Simulation summary

Q: What does HISS give for H at an interstitial site in alpha-Al₂O₃ [R3̄c, No. 167] (spin-polarized, total moment 1 μB at charge state 0 and 0 μB at charge state -1) (remark: one charge is never the lowest (negative U); from an extrapolated curve; such barriers missed their lab check, and real ones can be far lower)?
A: The hole capture barrier Eb (classical, CCD, initial charge state q = -1) is 0.98 eV.

Task: estimate the r²SCAN+rVV10 result for lutetium-doped zinc blende Al₀.₆₇Sc₀.₃₃N, 16.7 at.% on the cation sublattice (cell and ions relaxed to zero stress, single Al₂₄Sc₁₆Lu₈N₄₈ SQS cell).
Answer: mean net Bader charge of Al 2.48 e, mean net Bader charge of Sc 1.86 e, mean net Bader charge of Lu 1.90 e and mean net Bader charge of N -2.17 e

Q: What does harmonic transition-state theory on r²SCAN+rVV10//rev-vdW-DF2 give for the splitting of surface-bound Ta(NH₂)Cl into surface-bound TaCl and NH₂ on the nitrogen-terminated (101̄1) face of the epsilon phase of TaN (remark: the same calculation in rev-vdW-DF2 missed its lab check on barriers)?
A: The log10(k1/s⁻¹), forward step, T = 200 °C is 5.7, the log10(k1/s⁻¹), forward step, T = 300 °C is 7.0, the log10(k1/s⁻¹), forward step, T = 400 °C is 7.9 and the log10 of the reverse rate constant in s⁻¹ at 300 °C, per site at unit coverages is 6.5.

Task: estimate the rev-vdW-DF2//r²SCAN+rVV10 result for the reaction [C4H10O3P]H* + Hf(NMe2)4 → [C4H10O3P]Hf(NMe2)3* + HNMe2 (Hf(NMe2)4 = tetrakis(dimethylamido)hafnium) at a full inhibitor layer of butylphosphonic acid (bound by BuPO3H2 + OH* → PC4H10O3* + H2O; 4.5 per nm²) on m-ZrO₂(1̄11) hydroxylated with 4.5 bridging OH nm⁻² (supercell area of 1.33 nm²) (remark: not checked against measurements; a product has no bond to the surface, and might desorb; other bonds change too; the reference layer relaxed to a lower form).
Answer: final-state energy with products adsorbed, relative to reactants at infinite separation -1.38 eV

Task: estimate the r²SCAN+rVV10 result for the (101) surface of rutile (P42/mnm) TiO2 (with water at a chemical potential of -1.5 eV from a free molecule's energy at 0 K, lowest termination found) (remark: not checked against measurements).
Answer: water coverage 2.0 H2O per nm²

Task: estimate the r²SCAN+rVV10 result for an unsupported 4-cation-layer (111) slab cleaved from ferroelectric o-HfO₂ (Pca21) (polar c axis, 1 O²⁻ moved from the negative face to the positive face per 1×2 surface supercell of 90 Å²) (remark: not checked against measurements).
Answer: cation interlayer distance d_1,2, counted from the positive polar face 2.920 Å, cation interlayer distance d_2,3, counted from the positive polar face 2.936 Å and cation interlayer distance d_3,4, counted from the positive polar face 2.936 Å

Task: estimate the ωB97M-V//PBE0-D3(BJ) result for gaseous Al(NMe2)2.
Answer: ground-state multiplicity 2

Task: estimate the ωB97M-V//ωB97X-D3(BJ) result for the gas-phase dissociative ionization e⁻ + GePhCl3 → GePhCl2⁺ + Cl + 2 e⁻ (remark: not checked against measurements).
Answer: 0 K thermochemical threshold energy 11.19 eV

Q: What does DD-PBE0 on HSE06 geometries give for a substitutional P impurity at the Si site complexed with a substitutional P impurity at the Si site in beta-Si₃N₄ (charge -1, spin 1/2, about C1 symmetry, nucleus: Si with 4 N at 1.73 to 1.76 Å, 2.99 Å from the atom with the most spin) (remark: this charge is never the stable one)?
A: The Voronoi atomic spin population ρ is 0.007 electrons.

Q: What does HSE06 give for a substitutional Ti impurity at the Hf site in ZrHfO₄ [Pc, No. 7] (polar orthorhombic phase, Hf and Zr in alternate (001) planes, charge -1, spin 1/2, about C1 symmetry, nucleus: Ti with 7 O at 2.03 to 2.42 Å, part of the defect and with the most spin) (remark: transition-metal guests' couplings missed their lab check; much of the isotropic part may be the PAW potential's error; the orbital term is left out, and may be large)?
A: The isotropic part of the ⁴⁷Ti hyperfine tensor is 44.3 MHz.

Task: estimate the ωB97M-V/SMD//B3LYP-D4 with 12 explicit outer waters result for the reaction [Zn(H₂O)₆]²⁺ + C₂H₆O₇P₂²⁻ ⇌ [Zn(C₂H₆O₇P₂)(H₂O)₄] + 2 H₂O in aqueous solution (ligand, in any protonation state: 1-hydroxyethane-1,1-diphosphonate) (remark: this method missed its lab check; the method's mean absolute error on like measurements is 1.8 log units).
Answer: log10 of the stability constant at 25 °C 3.5 and standard Gibbs free energy change for the reaction at 25 °C -19.7 kJ/mol

Task: estimate the HISS result for an O vacancy with added Cl near the interface of amorphous HfO2 on amorphous In2O3 (6.5 Å into the amorphous In2O3 from interface 1) (remark: one site in one model; a lower structure may be missing; not checked against measurements).
Answer: binding energy of Cl relative to a free Cl atom (positive if bound), Fermi level at the VBM of amorphous In₂O₃ 0.93 eV, energy gain on capture of a free Cl atom (positive if bound), Fermi level at the centre of the a-In₂O₃ gap 2.41 eV and energy required to remove the Cl atom to a free atom, with the Fermi level at the CBM of amorphous In₂O₃ 3.89 eV

Task: estimate the rev-vdW-DF2 result for Nb₄C₃ [Pm3̄m, No. 221] (remark: not checked against measurements; has imaginary modes).
Answer: ΔfG at T = 200 °C within the harmonic approximation -0.505 eV per atom, ΔfG at T = 300 °C within the harmonic approximation -0.505 eV per atom and ΔfG at T = 400 °C within the harmonic approximation -0.506 eV per atom

Task: estimate the B2GP-PLYP-D3(BJ)//ωB97X-D3(BJ) result for the gas-phase dissociative ionization e⁻ + IrMeF → IrMe⁺ + F + 2 e⁻ (remark: not checked against measurements; a ground state's spin is unsure).
Answer: 0 K thermochemical threshold energy 12.34 eV

Task: estimate the HSE06 (relaxed in HSE06) result for self-trapped holes (peroxide, charge state +2) in amorphous In-Ga-O (In:Ga = 1:2) (on atoms no more than a few Å from an O site at the VB top that originally had 1.84 Å, 1.88 Å and 1.96 Å bonds to Ga) (remark: a learned potential made the glass; not checked against measurements, and a related check on crystals missed; one site in one model).
Answer: correlation energy U -0.79 eV

Task: estimate the B2GP-PLYP-D3(BJ)//ωB97X-D3(BJ) result for gaseous VI2 (name: vanadium diiodide) (remark: not checked against measurements; spin-contaminated).
Answer: adiabatic ionization energy 8.73 eV